First-principles data

monoclinic WCr₃O₈ in Pm by r2SCAN+rVV10 → total magnetic moment per atom 0.64 μ_B/atom
CuZnCl4 in P-4m2 by PBE+D3 → total magnetic moment per atom 0.16 μ_B/atom
hexagonal CuCo₃ in P6̄m2, under +2.25% shear between [11̄00] and [0001] by PBE → total magnetic moment per atom 1.25 μ_B/atom
tetragonal RuWO₅ in P4/nmm by HSE06 → total magnetic moment per atom 0.10 μ_B/atom
trigonal TiCo₆Ge₃Si₃ in P3m1, -3% isotropic strain within the (0001) plane by PBE → total magnetic moment per atom 0.05 μ_B/atom
Fe4Pt5Ni7 in P-4m2, +4.5% shear strain between [100] and [001] by PBEsol → total magnetic moment per atom 1.17 μ_B/atom
monoclinic MnBr₂ in C2/m by WC → total magnetic moment per atom 0.00 μ_B/atom
β-Mn₂V₂O₇ in C2/m, +1% isotropic strain within the (100) plane by PBE+U → total magnetic moment per atom 0.91 μ_B/atom
MnFe3Pt2Pd2 in Pmmm, -2.4% uniaxial strain along [100] by PBEsol → total magnetic moment per atom 1.65 μ_B/atom
VPtSi in F-43m, on the lattice of VCoSi by rSCAN → total magnetic moment per atom 0.32 μ_B/atom
tetragonal V₃Mn₃Ga₂N₂ in P4̄m2, -1.5% isotropic strain within the (110) plane by PBE → total magnetic moment per atom 0.38 μ_B/atom
rhombohedral CoMn in R3̄m, under +2.4% shear between [112̄0] and [0001] by PBEsol (remark: doubtful) → total magnetic moment per atom 0.00 μ_B/atom
monoclinic Li₃Fe₃SbO₈ in C2/m by r2SCAN → total magnetic moment per atom 0.30 μ_B/atom
rutile VO₂ by PBE → total magnetic moment per atom 0.33 μ_B/atom
RbCrMo2O8 in P-3 by PBE+U → total magnetic moment per atom 0.25 μ_B/atom
orthorhombic LuGdRu₂C₄ in Pmma by PBE+U → total magnetic moment per atom 0.88 μ_B/atom
triclinic Cr₈Ag₅O₁₆ in P1̄ by r2SCAN → total magnetic moment per atom 0.72 μ_B/atom
trigonal FePd₂ in P3̄m1 by PW91 → total magnetic moment per atom 1.22 μ_B/atom
Ag2MnCr3O8 in R3m by r2SCAN → total magnetic moment per atom 0.79 μ_B/atom
CaAlMn2Bi4 in Pmm2 by PBEsol → total magnetic moment per atom 0.00 μ_B/atom
C38-type MnAlGe, uniaxial strain ∥ [001]: -3% by PBEsol → total magnetic moment per atom 0.55 μ_B/atom [experiment: unstrained MnAlGe (Cu2Sb type, P4/nmm): saturation moment per atom 0.567 μB]
orthorhombic CaTiAsBr in Pmm2 by PBEsol → total magnetic moment per atom 0.44 μ_B/atom
cubic W₂CoSi in F4̄3m by RPBE → total magnetic moment per atom 0.23 μ_B/atom
FePt2Ni in P4/mmm, +2% uniaxial strain along [001] by LDA → total magnetic moment per atom 1.14 μ_B/atom
trigonal Pt₂Co₃AgAl₆ in P3̄m1 by PBE → total magnetic moment per atom 0.11 μ_B/atom
LiFeP2O7 in P21, -3% biaxial strain in the (001) plane by PBEsol → total magnetic moment per atom 0.45 μ_B/atom
monoclinic MnVSi₂ in P2₁ by r2SCAN → total magnetic moment per atom 0.49 μ_B/atom
TiCrN2 in P4/mmm, +1.2% biaxial strain in the (110) plane by optB86b-vdW → total magnetic moment per atom 0.61 μ_B/atom
CrMnTe2 in Pmma, started as Pmc21 by PBEsol → total magnetic moment per atom 1.81 μ_B/atom
monoclinic Mn₃Co₂Pt₅ in P2/m, under +3.38% shear between [001] and [010] by PBE → total magnetic moment per atom 1.65 μ_B/atom
hexagonal MnS in P6₃/mmc by RPBE → total magnetic moment per atom 0.00 μ_B/atom
Fe2Co3Cu3 in P4mm by PBEsol → total magnetic moment per atom 1.22 μ_B/atom